Task: estimate the r2SCAN ΔSCF on r2SCAN+rVV10 geometries result for an F atom (in C5H2F6O2; bonded to C; F-C 1.33 Å; one of 3 alike) of reacted hexafluoroacetylacetone (enol) (inserted into a surface Si-Si bond) on silicon (100) surface in the 2×1 reconstruction with one fluorine atom bonded to each dimer atom (surface concentration Γ = 0.85 nm⁻²) (remark: its lab check passed, but had no case like this; other products may be lower).
Answer: E_B(F 1s) (adsorbate-free surface E_vac = 0, calibrated to one experimental line) 693.74 eV